low-density amorphous structure of InGaZnO4 at 5.53 grams per cubic centimetre, O atom (bonded to 1 In, 1 Ga and 2 Zn; 3.45 Å from the defect) at interstitial H (charge -1; as H on metal; nearest metals Zn at 1.6 Å, Zn at 2.0 Å, Zn at 2.6 Å, Ga at 3.1 Å and Ga at 3.2 Å) by LAK on r²SCAN geometries (remark: such values missed their lab check; a learned potential made the glass; usually not the lowest form at this charge) -> C_Q(¹⁷O) 3.55 MHz